compound; system; theory; remark; result
inward diffusion of B at the Rh(111) surface; 1.8 B atoms/nm², from its most stable site on the surface to that up to 2.15 Å deep; rev-vdW-DF2 + harmonic transition-state theory; not checked against measurements; "base-10 logarithm of the rate constant in s⁻¹ at 200 °C -0.8; base-10 logarithm of the rate constant in s⁻¹ at 300 °C 1.6; base-10 logarithm of the rate constant in s⁻¹ at 400 °C 3.3"
diffusion of subsurface H toward the Al-terminated RuAl(100) surface; H at 1.4 at./nm², from its strongest binding site 2.15 to 4.3 Å under the surface to its strongest up to 2.15 Å under it, uncorrected for tunneling; RPBE + harmonic transition-state theory on rescaled rev-vdW-DF2 geometries and vibrations; not checked against measurements; "base-10 logarithm of the rate constant in s⁻¹ at 200 °C 11.1; base-10 logarithm of the rate constant in s⁻¹ at 300 °C 11.5; base-10 logarithm of the rate constant in s⁻¹ at 400 °C 11.8"
migration of the N atom deeper into Ir at its (111) surface; initial state: most stable surface site, final state: most stable subsurface site down to 2.15 Å, moving atom: the most weakly adsorbed of 6 N per cell (10.3 nm⁻²), others remain adsorbed; RPBE + harmonic transition-state theory on rescaled rev-vdW-DF2 geometries and vibrations; "not checked against measurements; metastable, as a structure with two adatoms bonded lies lower"; "base-10 logarithm of the rate constant in s⁻¹ at 200 °C -15.2; base-10 logarithm of the rate constant in s⁻¹ at 300 °C -10.3; base-10 logarithm of the rate constant in s⁻¹ at 400 °C -6.9"
silicon-rich hydrogenated amorphous silicon nitride (SiN:H) with 13% H (modelled as Si52N56H16); reaction Si-Si + HF → Si-F + H-Si of one molecule with one Si-Si bond, at one 2.34 Å bond picked as typical, with the attacked Si bonded to 3 N and 1 Si, and the leaving Si to 3 N and 1 Si at angles of 94°, 101° and 129° to the bond; transition-state theory on r²SCAN+rVV10; "not checked against measurements; the glass is a bond-switching model; other bonds change too; may be several orders of magnitude too high; the highest of 2 saddles; no tunnelling or back reaction"; "log₁₀ of the elementary-step rate constant in s⁻¹ once the molecule has reached the bond, at 25 °C -20.5; log10 of the rate in s⁻¹, normalized per bond, at the equilibrium gas loading for 1 bar and 25 °C -21.9"
inward diffusion of O at the Ru/Si-terminated CsCl-type RuSi(110) surface; 1.4 × 10¹⁴ O atoms/cm², from the preferred adsorption site to the preferred site up to 2.15 Å below the surface; r²SCAN+rVV10 + harmonic transition-state theory on rescaled rev-vdW-DF2 geometries and vibrations; not checked against measurements; "base-10 logarithm of the rate constant in s⁻¹ at 200 °C -26.5; base-10 logarithm of the rate constant in s⁻¹ at 300 °C -19.7; base-10 logarithm of the rate constant in s⁻¹ at 400 °C -14.9"
migration of the H atom deeper into Ru at its (101̄0) surface; 1.4 H atoms per nm², from the lowest-energy site up to 2.15 Å below the surface to the lowest-energy site 2.15–4.3 Å below it, without tunneling; BEEF-vdW + harmonic transition-state theory on rescaled rev-vdW-DF2 geometries and vibrations; -; "base-10 logarithm of the rate constant in s⁻¹ at 200 °C 6.1; base-10 logarithm of the rate constant in s⁻¹ at 300 °C 7.4; base-10 logarithm of the rate constant in s⁻¹ at 400 °C 8.2"
migration of the C atom deeper into Mo at its (110) surface; 1.8 × 10¹⁴ C atoms/cm², migration from the most favorable site no deeper than 2.15 Å to the most favorable one 2.15–4.3 Å deep; r²SCAN+rVV10 + harmonic transition-state theory on rescaled rev-vdW-DF2 geometries and vibrations; -; "base-10 logarithm of the rate constant in s⁻¹ at 200 °C -10.9; base-10 logarithm of the rate constant in s⁻¹ at 300 °C -6.7; base-10 logarithm of the rate constant in s⁻¹ at 400 °C -3.8"
a-Si:H with 10 at.% H (H₁₂Si₁₀₈ model); reaction Si-Si + H2 → Si-H + H-Si of one molecule with one Si-Si bond, at a 2.33 Å bond chosen as representative, where the Si under attack is bound to 4 Si and the departing Si to 4 Si, the latter's back bonds at 89°, 111° and 134° to the bond; transition-state theory on r²SCAN+rVV10; "not checked against measurements; a learned potential made the glass; other bonds change too; may be several orders of magnitude too high; no tunnelling or back reaction"; log₁₀ of the elementary-step rate constant in s⁻¹ once the molecule has reached the bond, at 25 °C -21.3
H diffusing outward at the Si-terminated (111) surface of TiSi₂ in the C54 structure; axes a < b < c, the most weakly bound atom of an adsorbed layer of 10.3 H atoms/nm² (7 per cell), with the others left on the surface, from its most stable site 2.15 to 4.3 Å deep to that up to 2.15 Å deep, no tunneling; RPBE + harmonic transition-state theory on rescaled rev-vdW-DF2 geometries and vibrations; "not checked against measurements; the clean surface is partly reconstructed; the shallow and deep sites lie at nearly one depth; the layer reconstructs the surface, and other reconstructions may be lower"; "base-10 logarithm of the rate constant in s⁻¹ at 200 °C 12.0; base-10 logarithm of the rate constant in s⁻¹ at 300 °C 12.2; base-10 logarithm of the rate constant in s⁻¹ at 400 °C 12.4"
gas-phase reaction AlH(CH3)Cl → Al(CH2)Cl + H2; -; transition-state theory on PBE0-D3(BJ) with Lindemann falloff; "the same calculation in ωB97M-V missed its lab check on main-group rates; the saddle lies below the separated products"; log10 of the rate constant in s⁻¹ at 300 °C in 100 Pa of N₂ -15.0
carbon-doped oxide (SiCOH) with two CH3 for every three Si (amorphous Si₂₇C₁₈O₄₅H₅₄ model); reaction Si-CH3 + HBr → Si-Br + CH4 of one molecule with one Si-CH3 bond, one bond selected for low E_product, r = 1.85 Å, θ(Si–C–X) = 111°/111°/111°, nearest neighbors of attacked Si: 3 O and 1 C, of leaving C: 3 H and 1 Si; transition-state theory on r²SCAN+rVV10; "not checked against measurements; the glass is a bond-switching model; may be several orders of magnitude too high; no tunnelling or back reaction"; "log₁₀ of the elementary-step rate constant in s⁻¹ once the molecule has reached the bond, at 25 °C -15.1; log10 of the rate in s⁻¹, normalized per bond, at the equilibrium gas loading for 1 bar and 25 °C -21.5"
outward diffusion of F at the Al-terminated γ-TiAl(110) surface; indices of the four-atom cell, 1.5 F atoms/nm², from its most stable site up to 2.15 Å deep to that on the surface; r²SCAN+rVV10 + harmonic transition-state theory on rescaled rev-vdW-DF2 geometries and vibrations; "not checked against measurements; the slab may have a lower magnetic state"; "base-10 logarithm of the rate constant in s⁻¹ at 200 °C 6.9; base-10 logarithm of the rate constant in s⁻¹ at 300 °C 8.0; base-10 logarithm of the rate constant in s⁻¹ at 400 °C 8.7"
Si₄₀C₄₄H₆₀ model of a-SiC:H at 42 at% H; reaction Si-C + HF → Si-F + H-C of one molecule with one Si-C bond, attack at Si in 4-fold C coordination, breaking a typical 1.89 Å bond to C, which has 2 H and 2 Si nearest neighbors and bond angles of 105°, 107° and 115° with that bond; transition-state theory on r²SCAN+rVV10; "not checked against measurements; the glass is a bond-switching model; may be several orders of magnitude too high; the highest of 2 saddles; a higher saddle may lie on the way; no tunnelling or back reaction"; "log₁₀ of the elementary-step rate constant in s⁻¹ once the molecule has reached the bond, at 25 °C -25.1; log10 of the rate in s⁻¹, normalized per bond, at the equilibrium gas loading for 1 bar and 25 °C -26.7"
outward diffusion of O at the Cu(100) surface; 1.7 O atoms/nm², from its most stable site up to 2.15 Å deep to that on the surface; rev-vdW-DF2 + harmonic transition-state theory; -; "base-10 logarithm of the rate constant in s⁻¹ at 200 °C 12.7; base-10 logarithm of the rate constant in s⁻¹ at 300 °C 12.8; base-10 logarithm of the rate constant in s⁻¹ at 400 °C 12.8"
outward diffusion of C at the Co/Si-terminated CoSi(100) surface; 1.3 C atoms/nm², from its most stable site 2.15 to 4.3 Å deep to that up to 2.15 Å deep; RPBE + harmonic transition-state theory on rescaled rev-vdW-DF2 geometries and vibrations; not checked against measurements; "base-10 logarithm of the rate constant in s⁻¹ at 200 °C 9.4; base-10 logarithm of the rate constant in s⁻¹ at 300 °C 10.1; base-10 logarithm of the rate constant in s⁻¹ at 400 °C 10.6"
amorphous Na2Si2O5; reaction Na-O + H2O → Na-OH + H-O of one molecule with one Na-O bond, at one 2.2 Å bond picked as typical, with the attacked Na bonded to 6 O, and the leaving O to 1 Si and 3 Na at angles of 93°, 103° and 124° to the bond; transition-state theory on r²SCAN+rVV10; "not checked against measurements; a learned potential made the glass; other bonds change too; may be several orders of magnitude too high; the search is unsure in glasses with a metal; includes the molecule's move from another atom, where it may react more easily; the attacked bond doesn't fully break; no tunnelling or back reaction"; log₁₀ of the elementary-step rate constant in s⁻¹ once the molecule has reached the bond, at 25 °C -6.8
gas-phase reaction Al(iPr-amd)(C2H5)2 → Al(CH3CH(CH3)NC(CH2)NCH(CH3)CH3)(C2H5) + C2H6; iPr-amd: N,N'-diisopropylacetamidinate; transition-state theory on PBE0-D3(BJ) with Lindemann falloff; the same calculation in ωB97M-V missed its lab check on main-group rates; log10 of the rate constant in s⁻¹ at 300 °C in 100 Pa of N₂ -10.3
migration of the H atom deeper into W at its (110) surface; the most weakly bound atom of an adsorbed layer of 15.8 H atoms/nm² (9 per cell), with the others left on the surface, from its most stable site on the surface to that up to 2.15 Å deep, no tunneling; RPBE + harmonic transition-state theory on rescaled rev-vdW-DF2 geometries and vibrations; "not checked against measurements; rough, as the saddle is mainly a motion of other atoms; the saddle leads to a state with another adatom moved"; "base-10 logarithm of the rate constant in s⁻¹ at 200 °C -0.2; base-10 logarithm of the rate constant in s⁻¹ at 300 °C 2.2; base-10 logarithm of the rate constant in s⁻¹ at 400 °C 3.8"
inward diffusion of B at the ferromagnetic Co(0001) surface; 2.1 × 10¹⁴ B atoms/cm², from the preferred adsorption site to the preferred site up to 2.15 Å below the surface; r²SCAN+rVV10 + harmonic transition-state theory on rescaled rev-vdW-DF2 geometries and vibrations; not checked against measurements; "base-10 logarithm of the rate constant in s⁻¹ at 200 °C -5.1; base-10 logarithm of the rate constant in s⁻¹ at 300 °C -1.9; base-10 logarithm of the rate constant in s⁻¹ at 400 °C 0.2"
diffusion of subsurface H toward the Si-terminated CoSi₂(111) surface; θ_H = 2.0 nm⁻², IS: lowest subsurface minimum at depth ≤ 2.58 Å, FS: lowest on-surface minimum, tunneling factor omitted; r²SCAN+rVV10 + harmonic transition-state theory on rescaled rev-vdW-DF2 geometries and vibrations; "not checked against measurements; the thin clean slab is slightly more stable with its upper planes slid"; "base-10 logarithm of the rate constant in s⁻¹ at 200 °C 11.8; base-10 logarithm of the rate constant in s⁻¹ at 300 °C 12.1; base-10 logarithm of the rate constant in s⁻¹ at 400 °C 12.2"
hydrogenated amorphous silicon carbonitride (SiCN:H) with 39% H (modelled as Si36N22C28H54); reaction Si-H + HBr → Si-Br + H2 of one molecule with one Si-H bond, at one 1.49 Å bond picked for a low product, with the attacked Si bonded to 1 H and 3 N, and the leaving H to 1 Si; transition-state theory on r²SCAN+rVV10; "not checked against measurements; the glass is a bond-switching model; other bonds change too; may be several orders of magnitude too high; no tunnelling or back reaction"; "log₁₀ of the elementary-step rate constant in s⁻¹ once the molecule has reached the bond, at 25 °C 1.7; log10 of the rate in s⁻¹, normalized per bond, at the equilibrium gas loading for 1 bar and 25 °C -10.2"
migration of the O atom deeper into tetragonal WSi₂ at its Si-terminated (112) surface; initial state: most stable surface site, final state: most stable subsurface site down to 2.15 Å, moving atom: the most weakly adsorbed of 8 O per cell (9.7 nm⁻²), others remain adsorbed; rev-vdW-DF2 + harmonic transition-state theory; "not checked against measurements; the layer reconstructs the surface, and other reconstructions may be lower"; "base-10 logarithm of the rate constant in s⁻¹ at 200 °C -5.1; base-10 logarithm of the rate constant in s⁻¹ at 300 °C -2.0; base-10 logarithm of the rate constant in s⁻¹ at 400 °C 0.3"
migration of the O atom deeper into tetragonal MoSi₂ at its Si-terminated (112) surface; initial state: most stable surface site, final state: most stable subsurface site down to 2.15 Å, moving atom: the most weakly adsorbed of 4 O per cell (4.8 nm⁻²), others remain adsorbed; rev-vdW-DF2 + harmonic transition-state theory; "not checked against measurements; a lower route may have been missed"; "base-10 logarithm of the rate constant in s⁻¹ at 200 °C -13.9; base-10 logarithm of the rate constant in s⁻¹ at 300 °C -9.2; base-10 logarithm of the rate constant in s⁻¹ at 400 °C -5.9"
outward diffusion of C at the Si-terminated IrSi(011) surface; axes b < a < c, 1.3 C atoms/nm², from its most stable site 2.15 to 4.3 Å deep to that up to 2.15 Å deep; rev-vdW-DF2 + harmonic transition-state theory; "not checked against measurements; a whole plane shifted sideways, so it may depend on the slab's size"; "base-10 logarithm of the rate constant in s⁻¹ at 200 °C -3.2; base-10 logarithm of the rate constant in s⁻¹ at 300 °C -0.4; base-10 logarithm of the rate constant in s⁻¹ at 400 °C 1.6"